First-principles data

## orthorhombic Nb3W (001) in Cmmm
DFT (r2SCAN) results
surface energy per unit area: 2.19 J/m²

## monoclinic NiV2O6 (20-3) in C2/m
DFT (r2SCAN) results
surface energy per unit area: 0.59 J/m²